DFT results

According to r2SCAN with HSE06 band edges, O on N's site in Ca4TiN4 in P-1 (site 2i at 0.12 0.17 0.57, in the growth that favours it most) has a defect formation enthalpy with the Fermi energy at midgap of -0.17 eV.
At the r2SCAN with HSE06 band edges level, antisite vanadium on the Zn sublattice in orthorhombic Zn$_2$VN$_3$ in Cmc2$_1$ (atomic chemical potentials pinned by the products of host decomposition) (remark: further charges may be stable) shows a defect formation enthalpy with the Fermi energy at midgap of 0.19 eV.
At the r2SCAN with HSE06 band edges level, interstitial Ba in rhombohedral BaSiO$_3$ in R$\bar{3}$m (under the most favorable growth conditions for the defect) (remark: further charges may be stable) shows a defect formation enthalpy with the Fermi energy at midgap of 8.96 eV.
At the r2SCAN with HSE06 band edges level, antisite S on the O sublattice in tetragonal Cd$_5$OS$_4$ in I$\bar{4}$m2 (under the most favorable growth conditions for the defect) (remark: Its formation energy is below zero at every Fermi level, so either the crystal takes up this defect in bulk, or a competing phase that would limit it isn't listed) shows a defect formation enthalpy with the Fermi energy at midgap of -0.25 eV.
According to r2SCAN with HSE06 band edges, a W-on-Ta substitution in monoclinic Ca$_2$Ta$_2$O$_7$ in C2/m (under the most favorable growth conditions for the defect) (remark: further charges may be stable) has a defect formation enthalpy with the Fermi energy at midgap of -0.37 eV.
According to r2SCAN with HSE06 band edges, a Cr-on-Hf substitution in triclinic ordered Hf$_{0.75}$Ti$_{0.25}$O$_2$ in P$\bar{1}$ (2i site, fractional coordinates 0.22, 0.79, 0.77, growth regime where this defect forms most readily) has a defect formation enthalpy with the Fermi energy at midgap of 0.82 eV.
At the r2SCAN with HSE06 band edges level, Sb on Ge's site in Ca2Ge7O16 in P-4b2 (site 8i at 0.07 0.19 0.49, in the growth that favours it most) (remark: further charges may be stable) shows a defect formation enthalpy with the Fermi energy at midgap of 0.44 eV.
According to r2SCAN+rVV10 with HSE06 band edges, an Al-on-Ti substitution in ilmenite-type TiSnO$_3$ in R$\bar{3}$ (under the most favorable growth conditions for the defect) has a defect formation enthalpy with the Fermi energy at midgap of 0.18 eV.
At the r2SCAN with HSE06 band edges level, interstitial Sr in brownmillerite Sr$_2$In$_2$O$_5$ (under the most favorable growth conditions for the defect) (remark: further charges may be stable) shows a defect formation enthalpy with the Fermi energy at midgap of 0.95 eV.
At the r2SCAN with HSE06 band edges level, Si on V's site in zircon-type LuVO4 in I41/amd (in the growth that favours it most) (remark: further charges may be stable) shows a defect formation enthalpy with the Fermi energy at midgap of 0.74 eV.
According to r2SCAN with HSE06 band edges, an Al-on-Sn substitution in orthorhombic ZnSn$_2$O$_5$ in Cmcm (under the most favorable growth conditions for the defect) has a defect formation enthalpy with the Fermi energy at midgap of 1.69 eV.
According to r2SCAN+rVV10 with HSE06 band edges, a Gd-on-Hf substitution in rhombohedral HfS$_2$ in R$\bar{3}$m (under the most favorable growth conditions for the defect) has a defect formation enthalpy with the Fermi energy at midgap of 1.24 eV.